MnSbSe2I (C2/m) (spins antiparallel between neighbouring (001) planes) was studied in DFT-LDA, where its largest spin moment on one atom equals 4.259 μB and its energy relative to the ferromagnetic start equals -82.75 meV per Mn atom.
KNaCr2Se4 (C2/m) (FM ordering) was studied in GGA-PBEsol, where its largest spin moment on one atom equals 2.800 μB.
SrTlMn2F7 (Imma) was studied in r²SCAN, where its largest spin moment on one atom equals 4.620 μB.
Within GGA-PBEsol, CrNbO4 (Cmcm) (in the CrVO4 lattice) is found to have a largest spin moment on one atom of 2.720 μB.
Within revPBE, a 2D sheet of GeCrTe3 (strained +3.6% along both in-plane axes) is found to have a largest spin moment on one atom of 3.151 μB.
Sr6MnNb2O12 (C2/m) was studied in r²SCAN, where its largest spin moment on one atom equals 4.440 μB.
YCrO3 (Pm-3m) was studied in GGA-PBEsol (remark: not the ground state), where its largest spin moment on one atom equals 2.580 μB. In experiments on YCrO3 (orthorhombic perovskite, Pnma), the ordered moment is 3 μB (for Cr, neutron diffraction).
Within GGA-PBEsol, TaVSe5 (I4mm) (remark: doubtful) is found to have a largest spin moment on one atom of 0.163 μB.
Within GGA-PBE, a sheet of GdLaBr6 is found to have a largest spin moment on one atom of 6.767 μB.
Within PBE+U, Co2NiBi6O18 (P321) is found to have a largest spin moment on one atom of 1.740 μB.
Within r²SCAN, Cs2FeGaS4 (C2) (+3% (001) biaxial strain, out-of-plane dimension fixed) is found to have a largest spin moment on one atom of 3.643 μB.
Within GGA-PBEsol, CdMnTe2 (Cm) is found to have a largest spin moment on one atom of 4.117 μB.
Within PBE+U, Cs3K3FeO4 (P63mc) is found to have a largest spin moment on one atom of 4.140 μB.
Within r²SCAN, MgCo2Mn2O8 (Imm2) is found to have a largest spin moment on one atom of 2.970 μB.
Li2ZnVF7 (Imma) was studied in r²SCAN, where its largest spin moment on one atom equals 1.860 μB.
Mo3ReS7Se (P3m1) (+2% biaxial strain in the (0001) plane) was studied in DFT-LDA, where its largest spin moment on one atom equals 0.310 μB.